{"formula": "monoclinic Cs3Br3F", "sg": "C2/m", "xc": "r²SCAN+rVV10", "mean electron mass [m_e]": 22.00}
{"formula": "monoclinic TiLiNaS3", "sg": "P2_1/m", "xc": "DFT-r2SCAN", "mean electron mass [m_e]": 1.80}